[r²SCAN-D4//ωB97X-D3(BJ)] pre-reactive complex for gas-phase ligand exchange between SiHCl3 and AlCl3 to form SiCl4 and AlHCl2, singlet state (remark: not checked against measurements): enthalpy relative to the separated reactants at 298 K = -34.8 kJ mol⁻¹
[harmonic transition-state theory on RPBE//rev-vdW-DF2] the reaction Si(CH3)(OC(CH3)(CHC(CH3)(O)))* → SiOC(CH3)(CHC(CH3)(O))* + CH3* on Mo(110): log10 of the forward rate coefficient in s⁻¹ at 200 °C = -2.7, log10 of the forward rate coefficient in s⁻¹ at 300 °C = 0.0, log10 of the forward rate coefficient in s⁻¹ at 400 °C = 1.9, base-10 logarithm of the per-site reverse rate constant in s⁻¹ at 300 °C and unit coverages = 4.7
[ωB97M-V//ωB97X-D3(BJ)] gaseous GaH3(SMe2), name: (dimethyl sulfide)trihydridogallium (remark: not checked against measurements; DFT may falsely share the charge between the ion's pieces): adiabatic IP (cation fragments into a weakly bound complex) = 8.65 eV
[r2SCAN] molecule of N2 occupying an interstice of the amorphous Ga2O3 network, charge: 0, species: N2 molecule, metal–N bonds: none (remark: a learned potential made the glass): length of the N-N bond = 1.094 Å, highest local vibrational mode frequency of the defect (harmonic, frozen host) = 2388 1/cm, Bader charge averaged over those N atoms = -0.04 e
[r²SCAN+rVV10] Ir self-diffusion along the coincidence interface of Ir(111) with two sheets of graphene, 13 surface cells on 16 of graphene, rotated 13.9°, with graphene strained by -0.5% and -0.5% (remark: the same calculation in r2SCAN missed its lab check; an idealized interface): iridium vacancy migration barrier in the [-101] direction = 2.35 eV, iridium vacancy migration barrier in the [1-21] direction = 2.35 eV, iridium self-interstitial migration barrier, [-101] direction = 0.88 eV, iridium self-interstitial migration barrier, [1-21] direction = 0.88 eV
[HSE06 on r²SCAN+rVV10 geometries] layered hexagonal phase of AlN containing magnesium at 4.17% and zirconium at 4.17% of the cation sites, constrained to stay flat, fully relaxed Al44Mg2Zr2N48 supercell, one special quasi-random structure (remark: this method missed its lab check): computed band gap (counting any defect levels) = 3.95 eV
[LAK on r²SCAN geometries] amorphous multicomponent oxide with In, Ga and Zn cations in a mole ratio of 2:3:1, O atom (bonded to 1 In and 2 Ga; 3.28 Å from the defect) at an O vacancy (charge +2; the missing O was bonded to 1 In, 2 Ga and 1 Zn; nearest metals Ga at 1.9 Å, Ga at 2.2 Å, Zn at 2.3 Å, In at 2.7 Å and Ga at 3.0 Å) (remark: such values missed their lab check; a learned potential made the glass): ¹⁷O quadrupolar coupling constant C_Q = 5.39 MHz
[DD-PBE0 on HSE06 geometries] hexagonal La2O3, aluminum substitutional on lanthanum, charge state -1, total spin 1/2, point group approx. Cs (remark: the cell is far too small for this state): total spin population on the Al atoms = 0.00 electrons, total spin population on the La atoms = 0.54 electrons, total spin population on the O atoms = 0.46 electrons
[r²SCAN+rVV10] amorphous HfO2 with 6.7 OH per nm², reaction O-H* + Hf(NMe2)4 → O-Hf(NMe2)3* + HNMe2 (Hf(NMe2)4 = tetrakis(dimethylamido)hafnium) at a full inhibitor layer of methoxytrimethylsilane (bound by SiMe3(OMe) + H* → SiC3H9* + CH4O; 2.5 per nm²), less one molecule per cell,, 1.19 nm² cell (remark: not checked against measurements; from a constrained structure, not a true saddle; one patch of a glass that a learned potential made): ΔE‡ relative to the separated reactants = -1.20 eV, transition-state energy difference between the inhibited and uninhibited surfaces (inhibited − uninhibited, each at its best site) = 0.85 eV
[r²SCAN-D4//ωB97X-D3(BJ)] gas-phase dissociative ionization e⁻ + IrCp(C2H4)2 → Ir(C2H4)2 + Cp⁺ + 2 e⁻ (remark: not checked against measurements): thermochemical threshold at 0 K = 11.77 eV
[TASK] extra H atom at an interstitial site near the amorphous HfO2/amorphous InGa3Zn2O8 interface, 1.1 Å deep in the amorphous InGa3Zn2O8 measured from interface #1, number of bonds: 1 to O for charge +1 e, 2 to Zn for charge -1 e (remark: one site in one model; shallow levels aren't counted): most stable charge state over the full EF range of the a-InGa3Zn2O8 bandgap = 1 e
[HSE06 on r²SCAN geometries] InGaZnO4 (amorphous), In atom (bonded to 5 O; to 6 O without the defect; 2.36 Å from the defect) at an O vacancy holding one H (charge +1; as H on metal; the missing O was bonded to 3 In and 1 Zn; nearest metals In at 2.1 Å, In at 2.3 Å, In at 2.4 Å, Zn at 2.4 Å and Zn at 3.0 Å) (remark: such values missed their lab check, which had only other elements; a learned potential made the glass): nuclear quadrupole interaction constant C_Q(¹¹⁵In) = -146 MHz